Simulation summary

Compound; Symmetry; Case; experiment; Functional; Remark; Result
AlZnNi4Ti2; P-3m1; -2.4% [1-100] uniaxial strain; -; hybrid DFT (HSE06); -; calculated bandgap 0.00 eV
Cu3AsS4; P-43m; -2.4% biaxial strain in the (001) plane, other dimensions held; -; DFT-PBEsol; -; "N(E) within ~0.2 eV of EF 0.247 states/eV per atom; E_strain 12.69 meV/atom; mean in-plane stress (negative in compression) -4.874 GPa"
AlBSb2; R3m; ε_biax = +0.75% in the (10-10) plane; -; DFT (r2SCAN); -; "lattice parameter c 40.71 Å; ρ_calc 4.870 g/cc; ⟨dNN⟩ 2.419 Å; shortest bond length from Sb to its first coordination sphere 2.289 Å; longest Sb–X distance (X = first-shell neighbor) 2.697 Å; out-of-plane strain ε⊥ for the (10-10) orientation -0.397 %"
Cs2NaP; P63/mmc; -; -; vdW-DF3-opt2; -; B0 12 GPa
Ga2Co2Se5; P-3m1; under an applied pressure of 1.5 GPa; -; optB88-vdW; doubtful; N(E) within ~0.2 eV of EF 0.347 states/eV per atom
InLa2Si2; C2/m; using the La2CdSi2 cell parameters; -; DFT-PBEsol; -; "⟨dNN⟩ 2.738 Å; avg. NN distance at the In site (3 neighbors) 2.649 Å"
Ag2BeF4; I-42m; -; -; HSE06+BSE; -; lowest direct exciton binding energy 0.876 eV
Ni3Y2; Cmce; using the Sc2Ni3 cell parameters; -; DFT (r2SCAN); -; B0 184 GPa
RhMnCl6; C2; spin spiral, turn angle 120°; -; hybrid DFT (HSE06); -; calculated bandgap 1.39 eV
Cd2Co2AuRhTa2; P-4m2; ε_biax = +2% in the (110) plane; -; DFT-PBEsol; -; "unit cell dimension a 4.124 Å; lattice parameter c 14.65 Å; ρ_calc 13.40 g/cc; ⟨dNN⟩ 2.711 Å; shortest bond length from Co to its first coordination sphere 2.638 Å; longest Co–X distance (X = first-shell neighbor) 2.969 Å"
Ag2GeS3; Cc; -; -; DFT (r2SCAN); -; electron effective mass m* 0.16 m_e
GeC; P3m1; -2% biaxial strain in the (0001) plane; -; r2SCAN+rVV10; -; "N(E) within ~0.2 eV of EF 0.175 states/eV per atom; E_strain 11.11 meV/atom; mean in-plane stress (negative in compression) -7.061 GPa"
SnGa2MgO6; P-3m1; -; -; SCAN0; -; "lowest photon energy hν with α ≥ 10 μm⁻¹ 5.794 eV; spectral reflectance at 589 nm 8.163 %; real refractive index (589 nm) 1.800; extinction coefficient k at 589 nm 0.000; real refractive index (193 nm) 1.952; extinction coefficient k at 193 nm 0.193"
Pt4TaLa2Si3; P-4m2; -; -; vdW-DF3-opt2; -; N(E) within ~0.2 eV of EF 0.597 states/eV per atom
Co2FeGa; Fm-3m; -; saturation moment per atom 1.29 μB (at 4.2 or 5 K); DFT-PBEsol; -; magnetization M 1.25 μB/atom
Sn6Ru5Co; C2/m; -; -; BEEF-vdW; doubtful; atomic volume 20.0 Å³/atom